| formula | theory | remark | Allen–Feldman κ at 100 K [W/(m K)] | Allen–Feldman κ at 150 K [W/(m K)] | Allen–Feldman κ at 200 K [W/(m K)] | Allen–Feldman κ at 250 K [W/(m K)] | Allen–Feldman κ at 400 K [W/(m K)] | Allen–Feldman κ at 500 K [W/(m K)] |
|---|---|---|---|---|---|---|---|---|
| C–H glass (95 at.% C and 5 at.% H, 3.186 g/cc) | r²SCAN+rVV10 | a learned potential made the glass; the glass is under strong stress; this method failed its lab check; its conductivities tend to be low | 0.444 | 0.908 | 1.42 | 1.90 | 3.02 | 3.47 |
| Ge0.08As0.39Sb0.16Te0.37 glass | r²SCAN+rVV10 | a learned potential made the glass; this method failed its lab check; its conductivities tend to be low | 0.140 | 0.145 | 0.148 | 0.149 | 0.150 | 0.150 |